compound, system, method, remark, result
"a-Si₂N₂O with NH₂, OH and NH surface densities of 1.7, 3.4 and 3.4 nm⁻²", "reaction O-[C3H9Si]* + MoCl5 → O-MoCl4* + [C3H9Si]Cl at a full inhibitor layer of (dimethylamino)trimethylsilane (bound by SiMe3(NMe2) + H* → SiC3H9* + C2H7N; 2.5 per nm²), less one molecule per cell,, slab cell with a surface area of 1.18 nm²", r2SCAN+rVV10, one patch of a glass that a learned potential made; the slab has a lower form, Si–Cl distance between the reacting atoms in the transition state 3.40 Å; Mo–O distance between the reacting atoms in the transition state 2.23 Å; Si–O distance between the reacting atoms in the transition state 2.22 Å; Mo–Cl distance between the reacting atoms in the transition state 2.31 Å
amorphous Ta2O5 with 4.7 OH per nm², "reaction O-[C5H13O2Si]* + HfCl4 → O-HfCl3* + [C5H13O2Si]Cl at a full inhibitor layer of trimethoxy(propyl)silane (bound by Si(nPr)(OMe)3 + H* → SiC5H13O2* + CH4O; 1.6 per nm²), 1.27 nm² cell", r2SCAN+rVV10, one patch of a glass that a learned potential made; the slab has a lower form, Si–Cl distance between the reacting atoms in the transition state 2.15 Å; Hf–O distance between the reacting atoms in the transition state 2.05 Å; Si–O distance between the reacting atoms in the transition state 1.86 Å; Hf–Cl distance between the reacting atoms in the transition state 3.19 Å